| formula | space group | system | method | remark | result |
|---|---|---|---|---|---|
| cubic Cu | Fm-3m | free-standing (110) slab, 0.76 nm thick,, 6 atomic layers thick, top surface covered by an ordered nitrogen overlayer at 5.5 atoms nm⁻², T = 300 K, current ∥ [001] | DFT-r2SCAN | not checked against measurements; the adsorbed layer is unstable against desorbing as molecules | ballistic Landauer conductance per width 4.84 G₀/nm; ballistic Landauer conductance per cross-sectional area G/A 0.494 ×10¹⁵ S/m²; Sharvin conductance per unit area relative to the bulk value 0.446; fraction of bulk conductivity at the same constant scattering time 0.321; ballistic conductance normalized to the clean-film value in the same crystallographic direction 0.470 |
| Au | Fm-3m | free-standing 1.19 nm thick (111) film, 5 atomic layers, 300 K, current along [1-21] | PBEsol + non-self-consistent spin-orbit coupling on rescaled r²SCAN geometries | not checked against measurements | ballistic electrical conductance per unit width with a rigid -0.2 eV shift of the Fermi level 12.9 G₀/nm; ballistic electrical conductance per unit width with a rigid -0.1 eV shift of the Fermi level 13.1 G₀/nm; ballistic electrical conductance per unit width with a rigid +0.1 eV shift of the Fermi level 13.5 G₀/nm; ballistic electrical conductance per unit width with a rigid +0.2 eV shift of the Fermi level 13.6 G₀/nm |
| cubic TiN | Fm-3m | free-standing (100) slab, 1.06 nm thick,, conduction along [011] at 300 K, 5 atomic planes thick | PBEsol on rescaled r²SCAN geometries | not checked against measurements | ballistic electrical conductance per unit width with a rigid -0.2 eV shift of the Fermi level 16.4 G₀/nm; ballistic electrical conductance per unit width with a rigid -0.1 eV shift of the Fermi level 17.0 G₀/nm; ballistic electrical conductance per unit width with a rigid +0.1 eV shift of the Fermi level 17.4 G₀/nm; ballistic electrical conductance per unit width with a rigid +0.2 eV shift of the Fermi level 17.4 G₀/nm |
| Ta | Im-3m | free-standing 1.16 nm thick (100) film, 7 atomic layers, 300 K, current along [001] | RPBE on rescaled r²SCAN geometries | not checked against measurements | ballistic electrical conductance per unit width with a rigid -0.2 eV shift of the Fermi level 18.1 G₀/nm; ballistic electrical conductance per unit width with a rigid -0.1 eV shift of the Fermi level 16.8 G₀/nm; ballistic electrical conductance per unit width with a rigid +0.1 eV shift of the Fermi level 13.4 G₀/nm; ballistic electrical conductance per unit width with a rigid +0.2 eV shift of the Fermi level 12.0 G₀/nm |